Simulation summary

Crystal; Symmetry; System; Theory; Remark; Result
Rh; Fm-3m; interstitial C, most stable site, C next to 6 Rh; DFT (r2SCAN); -; "minimum C-Rh distance 2.01 angstrom; distance between the C atom and the closest Rh site of the perfect lattice 1.90 angstrom"
the reaction cyclo[CH(SiH)CHCHCHCH]* → (Cp)* + SiH* on Ni-terminated δ-Ni2Si(100) (axes b < a < c); -; -; harmonic transition-state theory on r2SCAN+rVV10//rev-vdW-DF2; the same calculation in rev-vdW-DF2 missed its lab check on barriers; "log10 of the forward rate coefficient in s⁻¹ at 200 °C 6.7; log10 of the forward rate coefficient in s⁻¹ at 300 °C 7.9; log10 of the forward rate coefficient in s⁻¹ at 400 °C 8.8; log10 kb (s⁻¹ per site, unit coverages) at 300 °C 8.3"
GaMe3 adsorbed on θ-TaN(0001), with a full layer of NH in the places of the next N; -; molecular adsorption, coverage 1.12 nm⁻²; r2SCAN+rVV10; "not checked against measurements; an idealized termination"; adsorption energy, defined as E(adsorbate/surface) − E(surface) − E(free adsorbate) -0.62 eV
gaseous BuPO3H2; -; name: butylphosphonic acid; CCSD(T)//ωB97X-D3(BJ); -; IE_v 10.87 eV
interstitial H near the interface of Si4O5N2 on Si(001); -; 0.1 Å into the Si from interface 1, bonded to 1 N at charge +1, bonded to 1 Si at charge -1; hybrid DFT (HSE06); "one site in one model; shallow levels aren't counted"; "thermodynamically stable charge state with the Fermi level at the Si valence band maximum 1 e; stable charge state at the Si CBM -1 e"
cleavage of the SiFBr₂–I bond in gas-phase SiFBr₂I; -; -; PBE0-D3(BJ)//ωB97X-D3(BJ); not checked against measurements; bond dissociation energy (BDE) at 0 K 3.07 eV
3R-MoS2; R3m; Ru on Mo's site; r2SCAN+rVV10 with HSE06 band edges; such peaks were too low in GaN; photoluminescence peak energy for radiative recombination of a conduction-band electron with the defect in charge state +1 0.74 eV
zinc-blende gallium arsenide; -; As–N complex (As(Ga)–N(As)), charge 0, atom: Ga with 1 N at 1.93 Å and 3 As at 2.46 to 2.53 Å, 1.9 Å from the defect; DFT (r2SCAN); -; "QTAIM atomic charge of Ga in the ground state 0.94 e; defect-induced change in the Bader charge on gallium 0.27 e"
bare NiSi(010), in the setting Pnma, whose b is the shortest axis; -; "surface Si atom (bonded to 4 Ni and Si, and to O of the adsorbate; level with the adsorbate-free surface's top heavy atom) beside reacted WOCl4 (split into Cl3OW (on Ni and Si) and Cl (on Si)), coverage 0.89 per nm²"; PBEsol ΔSCF on r2SCAN+rVV10 geometries; "its lab check passed, but had no case like this; the thin slab distorts; the surface is metastable, as it has a lower form; other products may be lower"; "binding energy Eb of the silicon 2p3/2 level with respect to the Fermi energy after calibration to one experimental line 100.04 eV; Si 2p3/2 BE shift from the substrate signal 0.28 eV"
2×1 reconstruction of Si(100) with one OH and one H coadsorbed on each dimer and OH at the same end of every dimer in a row; -; "MoO2Cl2 adsorbed on a full inhibitor layer of (dimethylamino)trimethylsilane (bound by SiMe3(NMe2) + H* → SiC3H9* + C2H7N; 3.4 per nm²), less one molecule per cell,, 1.18 nm² periodic slab model"; r2SCAN+rVV10; -; "minimum Mo(molecule)–O(surface) distance 2.31 angstrom; height of the precursor Mo atom above the topmost heavy atom of the undisturbed layer -1.1 angstrom"
amorphous InGaZnO₄ with a surface OH density of 6.9 nm⁻²; -; Si atom (bonded to 2 H and 2 Cl, and to O of the surface) of intact adsorbed SiH2Cl2, surface coverage 0.86 nm⁻²; r2SCAN+rVV10; "one small patch, and a learned potential made the glass; the surface is metastable, as it has a lower form; at best metastable, as a reacted form is lower"; "interatomic distance between bonded Si and H atoms 1.47 angstrom; d_min(Si–Cl) 2.11 angstrom; longest Si–Cl bond length 2.32 angstrom; length of the Si-O bond to the substrate 1.84 angstrom; z − z(top heavy atom of the adsorbate-free surface) 0.7 angstrom"
atomic Cl adlayer on Si/Ti-terminated Ti₅Si₃(0001); -; periodic surface cell of 1.44 square nanometres; harmonic free energies on optB88-vdW//rev-vdW-DF2; "not checked against measurements; rough, and ignores reactions; a lower bound, as no denser layer was counted"; "equilibrium coverage at 200 °C and 10 Pa Cl₂ 11.1 per nm²; equilibrium coverage at 300 °C and 10 Pa Cl₂ 8.3 per nm²; equilibrium coverage at 400 °C and 10 Pa Cl₂ 8.3 per nm²"